DFT results

When Ru(0001): cyclo[C(CH2)CHCHCHCH]* → cyclo[C(CH)CHCHCHCH]* + H* is calculated with optB88-vdW//rev-vdW-DF2 (remark: not checked against measurements), the reaction energy with each species adsorbed separately is 0.31 eV.
When the ligand transfer F* + Hacac → acac* + HF, which hands acac to a top Si atom (originally bonded to 3 O and 1 F) on α-cristobalite SiO2(101) at a surface fluorine density of 4.9 nm⁻² (1.63 nm² cell) is calculated with rev-vdW-DF2//r2SCAN+rVV10 (remark: not checked against measurements; the product has a lower form), the reaction energy from the separated reactants to the separated products is 0.89 eV and the E_des of the gaseous product is 0.48 eV.
We ran HSE06-D3(BJ)//r2SCAN+rVV10 on the reaction O-[C3H7Cl2Si]* + MoO2Cl2 → O-MoOCl2(O[C3H7Cl2Si])* at a full inhibitor layer of trichloro(propyl)silane (bound by Si(nPr)Cl3 + H* → SiC3H7Cl2* + HCl; 2.7 per nm²) on a-Al2O3 (7.2 OH/nm²) (1.11 nm² cell) (remark: not checked against measurements; one patch of a glass that a learned potential made; the slab has a lower form) and found that its reaction energy from the separated reactants to the adsorbed products is -1.17 eV.
When CH3CH(CH3)NC(CH3)NC(CH)CH3(ads) → CH3CH(CH3)NCCH3(ads) + CH3C(CH)N(ads) on mixed-terminated (Al/Ni) NiAl(110) is calculated with rev-vdW-DF2 (remark: not checked against measurements), the reaction energy with each species adsorbed separately is 0.27 eV.
We ran rev-vdW-DF2 on the reaction NH2* → NH* + H* on Co/Si-terminated CoSi2(110) (remark: not checked against measurements) and found that its reaction energy with each species adsorbed separately is 0.11 eV.
We ran r2SCAN+rVV10//rev-vdW-DF2 on CH2CH* → C2H2* + H* on Mo(111) (remark: not checked against measurements) and found that its reaction energy with each species adsorbed separately is -0.92 eV.
We ran optB88-vdW//rev-vdW-DF2 on the reaction Co(Cp)* + H* → Co* + CpH* on Co(0001) (remark: this method puts whole depositions too far uphill) and found that its reaction energy with each species adsorbed separately is 0.79 eV.
When the reaction HfCl4 → HfCl3* + Cl* at a full inhibitor layer of butanethiol (bound by BuSH → C4H9S* + H*; 5.1 per nm²) on bare C54-TiSi2(001) (1.57 nm² cell) is calculated with r2SCAN+rVV10 (remark: not checked against measurements; other bonds change too; the inhibitors move aside, over an unknown barrier; the slab has a lower form), the reaction energy from the separated reactants to the adsorbed products is 1.06 eV.
When the reaction Cl* + H* → HCl(g) (recombinative desorption; both atoms leave one Ge atom) with both atoms from the first of two neighbouring top atoms that aren't dimerised (GeH-Cl and GeH-H) on 2×1-reconstructed Ge(001), otherwise H-terminated (2.56 nm² cell) is calculated with RPBE//r2SCAN+rVV10 (remark: not checked against measurements), the reaction energy to the separated products is 0.85 eV, the reaction energy with products still adsorbed is 0.81 eV and the product desorption energy is 0.04 eV.
When *MoO(OH)Cl2 + *H → *MoOCl2 + *H2O over Mo/N-terminated β-phase Mo2N(001) is calculated with r2SCAN+rVV10//rev-vdW-DF2 (remark: this method puts whole depositions too far uphill), the reaction energy with each species adsorbed separately is 1.59 eV.
We ran r2SCAN+rVV10 on the reaction [C4H12NSi]H* + Hf(NMe2)4 → [C4H12NSi]Hf(NMe2)3* + HNMe2 (Hf(NMe2)4 = tetrakis(dimethylamido)hafnium) at a full inhibitor layer of bis(dimethylamino)dimethylsilane (bound by SiMe2(NMe2)2 + 2 H* → SiC4H13N* + C2H7N; 2.0 per nm²) on amorphous WO3 with an OH density of 4.1 nm⁻², as a model of native W oxide (1.46 nm² cell) (remark: not checked against measurements; one patch of a glass that a learned potential made; other bonds change too; the reference layer relaxed to a lower form) and found that its reaction energy from the separated reactants to the adsorbed products is -1.42 eV and its reaction energy from the separated reactants to the separated products is -0.30 eV.
When the reaction Ni(CO)2* → Ni(CO)* + CO* on Ni/Si-terminated NiSi(010) (axes b < a < c) is calculated with r2SCAN+rVV10//rev-vdW-DF2 (remark: this method puts whole depositions too far uphill), the reaction energy with each species adsorbed separately is -0.32 eV.
We ran r2SCAN+rVV10 on the reaction HfCp2Me2 → Hf(C5H5)2Me* + Me* (HfCp2Me2 = bis(cyclopentadienyl)dimethylhafnium) on pristine (100) surface of TiN (1.16 nm² cell) (remark: not checked against measurements) and found that its reaction energy from the separated reactants to the adsorbed products is -0.34 eV.
When the reaction cyclo[CCCHCHCH]* → CCHCHCHC* on Mo/Si-terminated tetragonal MoSi2(110) is calculated with r2SCAN+rVV10//rev-vdW-DF2 (remark: not checked against measurements), the reaction energy with each species adsorbed separately is 0.44 eV.
We ran optB88-vdW//rev-vdW-DF2 on splitting of chemisorbed AlHCl2 into adsorbed AlCl2 and a hydrogen adatom on Al-terminated RuAl(100) (remark: this method puts whole depositions too far uphill) and found that its reaction energy with each species adsorbed separately is 0.84 eV.
When the elementary step CCHCHCHCHC* → CCHCHCHCC* + H* on the Si-terminated (210) surface of TiSi (cell with b < c < a) is calculated with RPBE//rev-vdW-DF2 (remark: not checked against measurements), the reaction energy with each species adsorbed separately is 0.61 eV.
We ran rev-vdW-DF2 on splitting of chemisorbed AlHF2 into adsorbed AlHF and a fluorine adatom on Al-terminated Al3Ti(110) (remark: this method puts whole depositions too far uphill) and found that its reaction energy with each species adsorbed separately is 0.47 eV.
We ran optB88-vdW//rev-vdW-DF2 on HF* → F* + H* on Co/Si-terminated CoSi(100) (remark: not checked against measurements) and found that its reaction energy with each species adsorbed separately is -1.14 eV.
We ran r2SCAN+rVV10//rev-vdW-DF2 on the reaction BH3* + Cl* → BH2* + HCl* on Rh(111) precovered with 4.0 Cl per nm² (1.01 nm² cell) (remark: not checked against measurements; an adsorbed state may be short-lived; the slab's lower magnetic state isn't used) and found that its reaction energy with each species adsorbed separately is 1.09 eV.
We ran r2SCAN+rVV10 on the reaction Si-O + HBr → Si-Br + H-O of one molecule with one Si-O bond in organosilicate glass (SiCOH) with CH3/Si = 2/3 (Si27C18O45H54 model) (mean over 3 typical bonds) (remark: this method missed its lab check on reaction energies; the glass is a bond-switching model) and found that its reaction energy ΔE referenced to the isolated molecule and the bare glass, negative if favorable is 0.53 eV.
We ran HSE06-D3(BJ)//r2SCAN+rVV10 with a ωB97M-V cluster correction on the etch step (*N)2(*NH)SiBr + HF(g) → (*N)2SiBrF···*NH2 (HF adding across the Si-N back bond (to *NH)) on β-Si3N4(0001) with 6.0 NH2 and 6.0 NH per nm² (1.50 nm² cell) (remark: not checked against measurements; other bonds change too; the product isn't quite the equation's) and found that its reaction energy from separated reactants to product is -0.84 eV.
When the reaction H* + H* → H2(g) (recombinative desorption) at neighbouring atoms of two dimers in one row (Ge-H and Ge-H) on H-covered Si(001)-2×1, with its top three layers of Ge (2.36 nm² cell) is calculated with HSE06-D3(BJ)//r2SCAN+rVV10 (remark: not checked against measurements), the reaction energy to the separated products is 1.70 eV, the reaction energy with products still adsorbed is 1.72 eV and the product desorption energy is -0.02 eV.
When the reaction cyclo[C(CH2CH3)CH2CH2CHCH]* → EtCpH* + H* on Ir(111) (EtCpH: 1-ethylcyclopentadiene) is calculated with r2SCAN+rVV10//rev-vdW-DF2 (remark: not checked against measurements), the reaction energy with each species adsorbed separately is -0.57 eV.
We ran rev-vdW-DF2 on splitting of chemisorbed SiF2I into adsorbed SiFI and a fluorine adatom on Si-terminated NbSi2(10-12) (remark: not checked against measurements) and found that its reaction energy with each species adsorbed separately is 0.34 eV.